Task: estimate the r²SCAN result for Sr2MgAu4Zn3 [P-4m2].
Answer: number of electrons in occupied 5d states per Au atom 9.8, gold 5d band centre (filled states only, Fermi level at zero) -4.85 eV, number of electrons in occupied 3d states per Zn atom 10 and zinc 3d band centre (filled states only, Fermi level at zero) -7.50 eV

Q: What does r²SCAN give for YFe3Ge2 [P63/mmc]?
A: The volume-normalised absorption cross-section of a small spherical particle in water over 400–700 nm is 20 μm²/μm³ and the volume-normalised absorption cross-section of a small spherical particle in water over 700–1350 nm is 6.1 μm²/μm³.

Q: What does r²SCAN give for LaAg4Al [Cmmm]?
A: The energy width ΔE of the hyperbolic window is 0.00 eV and the ⟨ε_2^inter⟩ (800–2500 nm) is 41.

Task: estimate the r²SCAN result for ScVCo [Imma].
Answer: density of electronic states at ε_F 0.77 per eV per atom

Q: What does r2SCAN+U give for K2PuHfO6 [Fm-3m]?
A: The mean K Bader volume is 17.0 Å^3, the mean Pu Bader volume is 13.6 Å^3, the mean Hf Bader volume is 10.0 Å^3 and the mean O Bader volume is 14.2 Å^3.

Task: estimate the r²SCAN result for fergusonite GdNbO4.
Answer: energy separation to the next valence band of the same spin 0.11 eV

Q: What does r2SCAN+rVV10 give for RbHgSe [Pmm2]?
A: The closest Hg–Se contact distance is 2.44 Å and the closest Rb–Se contact distance is 3.43 Å.

Q: What does r2SCAN+rVV10 give for InPaSe3 [Cmcm]?
A: The m*_DOS,h is 1.3 m_0, the effective density of states at the valence band edge at 300 K is 3.6e+19 cm⁻³ and the VB1–VB2 splitting is 0.13 eV.